First-principles data

* monoclinic P21/c Hf0.75Zr0.25O2 with 12.5% cation-site Ga doping and 3.12% of O sites vacant for charge compensation, no applied stress, one SQS realization with cell contents Hf21Zr7Ga4O62: r²SCAN (remark: not checked against measurements) relative energy with respect to the ferroelectric Pca2_1 phase -32.3 meV per formula unit
* vacancy-compensated ZrO2:Al (space group P42/nmc, 6.25 at.% Al on a cation basis, 1.56% of O sites empty, dopants successively filling neighboring cation planes ⊥ b of the polar phase), unstrained Zr30Al2O63 supercell: r²SCAN+rVV10 (remark: this method missed its lab check) relative energy with respect to the ferroelectric Pca2_1 phase -24.6 meV per formula unit
* monoclinic Hf0.5Zr0.5O2 (P21/c) alloyed with Mg and Ta at 6.25% and 12.5% of the metal sites, respectively, no applied stress, one SQS realization with cell contents Hf13Zr13Ta4Mg2O64: r²SCAN (remark: not checked against measurements) relative energy with respect to the ferroelectric Pca2_1 phase -67.0 meV per formula unit
* m-ZrO2 (space group P21/c) with Al on 12.5% of the cations and 3.12% of the O sites vacant for charge compensation, dopants filling successive adjacent cation planes perpendicular to the polar phase's a axis, unstrained Zr28Al4O62 supercell: HSE06 on r²SCAN+rVV10 geometries (remark: not checked against measurements; the polar phase is strongly distorted) relative energy with respect to the ferroelectric Pca2_1 phase -71.0 meV per formula unit
* monoclinic Hf0.5Zr0.5O2 (P21/c) alloyed with Ga and V at 9.38% and 9.38% of the metal sites, respectively, no applied stress, one SQS realization with cell contents Hf13Zr13Ga3V3O64: DFT-LDA (remark: not checked against measurements) relative energy with respect to the ferroelectric Pca2_1 phase -33.0 meV per formula unit